1. Mn(SO4)2 (space group P-1): r2SCAN+U+rVV10 shifted to the HSE06 gap theoretical onset above band gap 0.13 eV, onset of direct absorption at 10 per μm 2.78 eV, direct absorption at 589 nm 0.00 per μm, efficiency of an ideal solar cell 0.5 μm thick by direct absorption 7.9 %